Cs3Au2Br in P4/mmm, (110) surface, thickness t = 11.9 Å by vdW-DF2 → electron affinity 2.40 eV
WTe2 (tungsten ditelluride) in P-6m2, atomically thin sheet, 1-layer by HSE → electron affinity 3.50 eV
ordered Hf0.25Zr0.25Ti0.5S2, Sn substitutional on Ti (Sn(Ti)) in a sheet, substituted fraction x = 1/6 by r²SCAN → electron affinity 5.81 eV
Cd5ZnS2Se4 in P31m, (10-10) surface, thickness t = 18.9 Å by HSE → electron affinity 4.17 eV